| Compound | Space group | Method | Lattice constant a [Å] | Lattice constant c [Å] | Density [g/cm³] | Mean distance to the nearest neighbour [Å] |
|---|---|---|---|---|---|---|
| hexagonal TiW2 | No. 194 | r2SCAN | 5.298 | 8.479 | 13.39 | 2.743 |